C on O's site with added F near the interface of amorphous HfO2 on amorphous InGaZnO4, 0.9 Å into the amorphous InGaZnO4 from interface 1 by HSE06 (remark: one site in one model; shallow levels aren't counted; includes a wider rearrangement of the stack) -> q for E_VBM ≤ E_F ≤ E_CBM in a-InGaZnO4 5 e